## α-cristobalite SiO2(101) slab with single (Q3) silanols at a coverage of 4.9 nm⁻², O atom (in CH3Cl2HfO; bonded to C and Hf; accepting an H bond from O) of the adsorbed product of the step O-HfCl3* + MeOH → O-HfCl2(OMe)* + HCl (earlier: HfCl4 binds at O-H and loses Cl as HCl), coverage 0.61 per nm²
r2SCAN+rVV10 results
remark: the product may have lower forms
length of the O–C bond: 1.42 Å
length of the O–Hf bond: 1.93 Å
H···A distance as acceptor A in O–H···A: 1.79 Å
height above the topmost non-hydrogen atom of the adsorbate-free surface: 1.2 Å

## HfO2(001) (monoclinic, clean surface), O atom (in CH3O; bonded to C, and to Hf of the surface; accepting an H bond from O) of reacted MeOH (split into CH3O (on Hf) and H (on O)), coverage 0.95 per nm²
r2SCAN+rVV10 results
remark: the surface is metastable, as it has a lower form; other products may be lower
length of the O–C bond: 1.42 Å
adsorbate–surface O–Hf bond length: 1.95 Å
H···A distance as acceptor A in O–H···A: 1.97 Å
height above the topmost non-hydrogen atom of the adsorbate-free surface: 0.7 Å

## Mo(110)-(2×1) with 0.5 ML of O in threefold hollow sites, O atom (in C6H15O3Si; bonded to C and Si; one of 2 alike) of reacted Si(OEt)4 (split into C6H15O3Si (on Mo and O) and C2H5O (on Mo)), coverage 0.89 per nm²
r2SCAN+rVV10 results
remark: other products may be lower
length of the O–C bond: 1.43 Å
length of the O–Si bond: 1.61 Å
height above the topmost non-hydrogen atom of the adsorbate-free surface: 2.9 Å